DFT results

Within r2SCAN+rVV10, the (0001) surface of MoPb2 in P6422 (12.6 Å film) is found to have a theoretical energy gap of 0.00 eV.
Within DFT-PBEsol, a (110) slab of tetragonal Mn2CoAu in P4/mmm (8.4 Å thick) (remark: not the ground state) is found to have an avg. NN distance rNN of 2.494 Å, a film thickness t from the outermost nuclear positions of 6.274 Å and a minimum interatomic distance of 2.345 Å.
A (11-20) slab of trigonal ordered Cd0.5Zn0.5S in P3m1 (7.9 Å thick) was studied in DFT-PBEsol, where its theoretical energy gap equals 2.13 eV.
Within DFT-PBE, the neutral Nb vacancy (V_Nb) in ζ-Nb2O5 (28-atom cell, O-rich growth conditions) (remark: doubtful) is found to have a ΔEf of 7.42 eV.
Within DFT-PBEsol, a (100) slab of orthorhombic TiPdSi2 in Pmn21 (3.9 Å thick) is found to have a vacuum work function of 4.56 eV.
A Te atom occupying a P lattice site (Te_P) (site 1 of 3) in tetragonal Ca2Cu6P5 in I4/mmm (with 20% tellurium) was studied in DFT (r2SCAN), where its lattice parameter a equals 3.946 Å, its lattice constant c equals 28.04 Å, its ⟨d⟩ from the doped site to its 5 NNs equals 2.843 Å and its atomic volume change ΔΩ/Ω0 equals 12.14 %.
Within DFT-PBE, the neutral Ti vacancy (V_Ti) (site 1 of 2) in rhombohedral Ti2Si3C5 in R3m (40-site supercell) (remark: doubtful) is found to have a theoretical widest DOS gap near the Fermi level EF of 0.389 eV.
Within DFT (r2SCAN), a (110) slab of Heusler LiPd2Ge (4.2 Å thick) is found to have a surface energy of 0.89 J m⁻².
orthorhombic HfSnSi2O8 in Fmm2 was studied in DFT-PBEsol, where its average volume per atom equals 23.2 Å^3/atom.
A (111) slab of auricupride (AuCu3) (8.6 Å thick) was studied in MS2, where its theoretical energy gap equals 0.00 eV. When bulk AuCu3 (Pm-3m) is measured, the band gap is 0 eV (a metal, no gap).
Within DFT-PBE, Au4Ga2Sn4BiSb in P-42m (remark: doubtful: it includes the strain energy of another functional's geometry) is found to have a ΔH_mix relative to Au2GaSn2Sb (P-4m2) and Au2GaSn2Bi (P-4m2) of -0.406 meV per atom.
Within PET-OMat-S (machine-learned potential), a (11-20) slab of rhombohedral ZnSiN2 in R3m (7.6 Å thick) is found to have a surface energy of 1.07 J m⁻².
Within DFT (LDA), a (11-20) slab of trigonal ordered Cd0.25Zn0.75O in P3m1 (8.2 Å thick) (remark: doubtful: it includes the strain energy of another functional's geometry) is found to have a surface energy of 1.01 J m⁻².
Within DFT-PBE, monoclinic Ta3Nb2VAsP5 in Cm (remark: doubtful: it includes the strain energy of another functional's geometry) is found to have a formation energy per atom of -0.88 eV atom⁻¹.
The (110) surface of CaGeN2 in I-42d (5.7 Å film) was studied in PBE+D3(BJ), where its ionisation energy equals 4.11 eV.
The neutral S vacancy (V_S) in cubic Ta5AuS in F-43m (28 atoms per supercell, pure elements as reference) was studied in DFT-PBE, where its ΔEf equals 3.00 eV.